Calculated properties

LAK on r2SCAN geometries predicts that an In atom (with a share of the trapped electrons; neighbours O at 2.16, 2.18, 2.22, 2.33 and 2.50 Å; nearest metal In at 2.90 Å; 1.94 Å from the defect) at an O vacancy (charge 0; the missing O was bonded to 3 In; nearest metals In at 1.9 Å, In at 1.9 Å, In at 2.5 Å, In at 3.0 Å and Ga at 3.4 Å) in a-In–Ga–Zn–O with cation ratio In:Ga:Zn = 3:2:1 (remark: such values missed their lab check, which had only other elements; a learned potential made the glass) has a ¹¹⁵In C_Q of -223 MHz and an electric-field-gradient (EFG) asymmetry η of 0.58.

HSE gives a defect pair of a substitutional Fe impurity at the Ga site and a substitutional B impurity at the Ga site in wurtzite gallium nitride (charge -1, spin 2, about C1 symmetry, nucleus: N with 3 Ga at 1.91 Å and 1 Fe at 2.06 Å, 2.06 Å from the atom with the most spin) a nitrogen-14 hyperfine interaction tensor eigenvalue closest to zero of 2.40 MHz, a ¹⁴N principal hyperfine coupling constant (middle by magnitude) of 2.79 MHz, a principal ¹⁴N hyperfine coupling constant of largest magnitude of 4.35 MHz and a core spin-polarisation contribution to the ¹⁴N Fermi contact term of -0.46 MHz.

HSE06 on r2SCAN geometries predicts that an In atom (bonded to 5 O; 3.66 Å from the defect) at an O vacancy with one H 4.3 Å away (charge +1; as H on metal; the missing O was bonded to 3 Ga and 1 Zn; the metals nearest to the vacant site are Ga at 2.1 Å, Zn at 2.2 Å, Ga at 2.4 Å, Ga at 2.5 Å and Ga at 3.1 Å) in InGaZnO₄ in a low-density amorphous state at 5.53 g/cm³ (remark: such values missed their lab check, which had only other elements; a learned potential made the glass; the structure isn't a minimum in HSE06) has a ¹¹⁵In C_Q of 346 MHz.

HISS gives Sr on Ga's site in β-Ga2O3 (C2/m) (on the Ga site with 6 O neighbours at a mean 2.00 Å, net spin 1 μB at charge 0 and 0 μB at charge -1) (remark: the same atoms are lower as another defect; such barriers missed their lab check, and real ones can be far lower) a classical electron capture barrier at charge 0 from the configuration coordinate diagram of 0.97 eV and a Marcus activation energy for electron capture by the defect in charge state 0 of 1.22 eV.